DFT-r2SCAN gives the (100) surface of NiCu5 [C2/m] (6.1 Å film) a density of states within about 0.2 eV of the Fermi level of 0.427 states/eV per atom.
vdW-DF-cx predicts that the (100) surface of AgCuIn4 [I422] (13.7 Å film) has a density of states within about 0.2 eV of the Fermi level of 0.446 states/eV per atom.
DFT-PBEsol predicts that the (010) facet of ordered Mo0.5W0.5Si2 [Cmmm] (11.7 Å slab) has a density of states within about 0.2 eV of the Fermi level of 0.404 states/eV per atom.
DFT-PBE gives CoB [Cmcm] a density of states within about 0.2 eV of the Fermi level of 0.349 states/eV per atom and a mean Fermi velocity of 3.210 10⁵ m/s.
DFT-PBE predicts that ordered NbAs0.5P0.5 [Imm2] (remark: doubtful) has a density of states within about 0.2 eV of the Fermi level of 0.195 states/eV per atom.
DFT (LDA) predicts that a 2D sheet of 3R-TaS2 (1-layer) has a density of states within about 0.2 eV of the Fermi level of 0.754 states/eV per atom.
DFT-PBEsol gives the (010) facet of TiW7 [Cmmm] (6.7 Å slab) a density of states within about 0.2 eV of the Fermi level of 1.004 states/eV per atom.
DFT-PBE predicts that the (11-20) facet of NiFe [P-6m2] (7.5 Å slab) has a density of states within about 0.2 eV of the Fermi level of 1.103 states/eV per atom, a spin polarisation near the Fermi level of -66.07 % and a largest spin moment on one atom of 2.949 μB.
PW91 gives the (111) facet of awaruite (Ni3Fe) (8.1 Å slab) a density of states within about 0.2 eV of the Fermi level of 0.865 states/eV per atom, a spin polarisation near the Fermi level of -65.34 % and a largest spin moment on one atom of 2.863 μB.
DFT-PBE predicts that PbSn4 [I-4m2] (remark: doubtful) has a density of states within about 0.2 eV of the Fermi level of 0.127 states/eV per atom.
DFT-PBE gives the (11-20) facet of MoN [P63/mmc] (7.2 Å slab) a density of states within about 0.2 eV of the Fermi level of 0.615 states/eV per atom.
DFT (LDA) gives AgAl5 [P2/m] a density of states within about 0.2 eV of the Fermi level of 0.362 states/eV per atom.
DFT-PBEsol gives the (001) surface of rutile VO2 [P42/mnm] (5.6 Å film) a density of states within about 0.2 eV of the Fermi level of 0.490 states/eV per atom, a spin polarisation near the Fermi level of 94.92 % and a largest spin moment on one atom of 1.087 μB.
r2SCAN+rVV10 gives the (100) facet of Hf2Al3 [Fdd2] (9.5 Å slab) a density of states within about 0.2 eV of the Fermi level of 0.644 states/eV per atom.
DFT-PBEsol predicts that the (100) surface of LaNi2Ge2 [I4/mmm] (4.2 Å film) has a density of states within about 0.2 eV of the Fermi level of 0.879 states/eV per atom.
DFT-r2SCAN gives the (0001) facet of Pb3Sn [P63/mmc] (8.5 Å slab) a density of states within about 0.2 eV of the Fermi level of 0.888 states/eV per atom.
DFT-r2SCAN predicts that HfZrNbN3 [I4mm] has a density of states within about 0.2 eV of the Fermi level of 0.357 states/eV per atom.
DFT (LDA) predicts that SrFe2As2 [I4/mmm] (remark: doubtful) has a density of states within about 0.2 eV of the Fermi level of 0.632 states/eV per atom.
DFT (LDA) gives Pd2Ni5 [C2/m] a density of states within about 0.2 eV of the Fermi level of 1.682 states/eV per atom, a spin polarisation near the Fermi level of -68.64 % and a largest spin moment on one atom of 0.652 μB.
DFT-PBEsol predicts that a 2D sheet of TaSn3Se8 [P2/m] (2-layer stack) has a density of states within about 0.2 eV of the Fermi level of 0.166 states/eV per atom.
DFT-PBEsol predicts that the (110) surface of rock-salt TiC [Fm-3m] (9.2 Å film) has a density of states within about 0.2 eV of the Fermi level of 0.374 states/eV per atom.
PW91 gives a slab cut parallel to the (111) plane of Cd (approximately 13 Å thick, with Sn on the outermost Cd sites) (remark: doubtful) a density of states within about 0.2 eV of the Fermi level of 0.431 states/eV per atom.
DFT (LDA) gives PtNiSi2 [Pmc21] a density of states within about 0.2 eV of the Fermi level of 0.233 states/eV per atom.
DFT-r2SCAN predicts that the (0001) facet of hcp Cu (4.1 Å slab) has a density of states within about 0.2 eV of the Fermi level of 0.337 states/eV per atom.